First-principles data

We ran rev-vdW-DF2//r²SCAN+rVV10 on the removal of one surface atom as SiCl(g) on Si(111), with one H on each top Si atom, after adsorbing 0.9 HCl per nm² (1.15 nm² cell) (remark: not checked against measurements; a rebuilt layer, which a real surface needn't reach; an upper bound) and found that its energy of removal at the most favourable site found, using surface ligands where any are needed is 5.80 eV.